Crystal	Symmetry	Method	Softest optical mode frequency at q = 0 (negative if unstable) [cm⁻¹]
ordered Cd<sub>0.5</sub>Zn<sub>0.5</sub>Se<sub>0.25</sub>Te<sub>0.75</sub>	R3m	SevenNet-l3i5 (machine-learned potential)	26.60
KCo<sub>2</sub>SbAs	I4mm	SevenNet-0 (machine-learned potential)	77.97